Computed values

LAK on r2SCAN geometries run on a-InGaZnO (In:Ga:Zn = 2:3:1), In atom (neighbours O at 2.09, 2.14, 2.15, 2.18, 2.41 and 2.48 Å; nearest metal Ga at 3.06 Å; 5.03 Å from the defect) at an O vacancy holding one H (charge 0; as H on metal; the missing O was bonded to 1 In, 1 Ga and 1 Zn; nearest metals Ga at 1.9 Å, Zn at 2.0 Å, In at 2.1 Å, In at 3.2 Å and In at 3.2 Å) (remark: not checked against measurements; a learned potential made the glass; it may ionize in a larger cell; the isotropic part lacks core polarization; this form is never the stable one in HSE06) finished: Fermi contact term for ¹¹⁵In = 55.8 MHz, principal value of A(¹¹⁵In) with the smallest magnitude = 55.2 MHz, principal hyperfine parameter Aii of ¹¹⁵In (second largest in magnitude) = 55.8 MHz, ¹¹⁵In HFCC (largest-magnitude principal component) = 56.6 MHz
HSE06 on r2SCAN geometries run on low-density non-crystalline InGaZnO4 (mass density 5.53 g/cm³), In atom (neighbours O at 2.05, 2.08 and 2.11 Å; H at 2.17 Å; nearest metal Zn at 2.68 Å; 1.96 Å from the defect) with the most spin in its sphere at an O vacancy holding one H (charge 0; as H on metal; the missing O was bonded to 2 In, 1 Ga and 1 Zn; nearest metals Ga at 1.8 Å, In at 2.0 Å, In at 2.5 Å, Zn at 2.6 Å and In at 3.2 Å) (remark: not checked against measurements; a learned potential made the glass; this method's Ga and In couplings were 30 to 70% too small in two measured radicals; the isotropic part lacks core polarization; this form is never the stable one in HSE06) finished: Fermi contact term for ¹¹⁵In = 4448 MHz, principal value of A(¹¹⁵In) with the smallest magnitude = 4342 MHz, principal hyperfine parameter Aii of ¹¹⁵In (second largest in magnitude) = 4347 MHz, ¹¹⁵In HFCC (largest-magnitude principal component) = 4656 MHz
HSE06 on r2SCAN geometries run on amorphous In-Ga-Zn oxide (In:Ga:Zn = 1:2:1), In atom (neighbours O at 2.16, 2.20, 2.21, 2.24, 2.32 and 2.34 Å; nearest metal Ga at 3.06 Å; 2.68 Å from the defect) at an O vacancy with one H 3.7 Å away (charge 0; as H on metal; the missing O was bonded to 1 In and 2 Ga; the metals nearest to the vacant site are In at 1.7 Å, Ga at 1.8 Å, In at 2.7 Å, Ga at 2.8 Å and Ga at 3.2 Å) (remark: not checked against measurements; a learned potential made the glass; it may ionize in a larger cell; this method's Ga and In couplings were 30 to 70% too small in two measured radicals; the isotropic part lacks core polarization; this form is never the stable one in HSE06) finished: Fermi contact term for ¹¹⁵In = 144 MHz, principal value of A(¹¹⁵In) with the smallest magnitude = 143 MHz, principal hyperfine parameter Aii of ¹¹⁵In (second largest in magnitude) = 143 MHz, ¹¹⁵In HFCC (largest-magnitude principal component) = 145 MHz
r²SCAN run on a-InGaO (In:Ga = 1:2), In atom (neighbours O at 2.06, 2.13, 2.17, 2.22 and 2.24 Å; H at 2.27 Å; nearest metal Ga at 3.18 Å; 2.27 Å from the defect) at an O vacancy holding one H (charge 0; as H on metal; the missing O was bonded to 3 Ga; nearest metals Ga at 1.6 Å, Ga at 1.9 Å, Ga at 2.3 Å, In at 3.3 Å and In at 3.7 Å) (remark: not checked against measurements; a learned potential made the glass; it may ionize in a larger cell; this method's Ga and In couplings were 30 to 70% too small in two measured radicals; the isotropic part lacks core polarization; this form is never the stable one in HSE06) finished: Fermi contact term for ¹¹⁵In = 211 MHz, principal value of A(¹¹⁵In) with the smallest magnitude = 200 MHz, principal hyperfine parameter Aii of ¹¹⁵In (second largest in magnitude) = 201 MHz, ¹¹⁵In HFCC (largest-magnitude principal component) = 232 MHz
LAK on r2SCAN geometries run on a-InGaZnO (In:Ga:Zn = 2:1:1), In atom (neighbours O at 2.11, 2.18, 2.20, 2.21, 2.25 and 2.64 Å; nearest metal Zn at 3.24 Å; 3.97 Å from the defect) at an O vacancy with one H 2.3 Å away (charge 0; as H on metal; the missing O was bonded to 4 In; the metals nearest to the vacant site are In at 1.9 Å, In at 2.3 Å, In at 2.6 Å, In at 2.8 Å and In at 3.5 Å) (remark: not checked against measurements; a learned potential made the glass; the isotropic part lacks core polarization; this form is never the stable one in HSE06) finished: Fermi contact term for ¹¹⁵In = 52.8 MHz, principal value of A(¹¹⁵In) with the smallest magnitude = 51.7 MHz, principal hyperfine parameter Aii of ¹¹⁵In (second largest in magnitude) = 52.0 MHz, ¹¹⁵In HFCC (largest-magnitude principal component) = 54.8 MHz